Calculations on MgZn₂O₃ (space group P3m1) with r²SCAN yield an enthalpy of formation of -2.04 eV atom⁻¹. With PET-OMAD-S (machine-learned potential), we obtain for InAl₂Sb₂As (space group Imm2) an enthalpy of formation of -0.16 eV atom⁻¹. Calculations on CuZnO₂ (space group R3̄m) with GGA-PBEsol yield an enthalpy of formation of -0.88 eV atom⁻¹. Calculations on HfTaTe₄ (space group P2/m) with r²SCAN (remark: doubtful: it includes the strain energy of another functional's geometry) yield an enthalpy of formation of -0.65 eV atom⁻¹.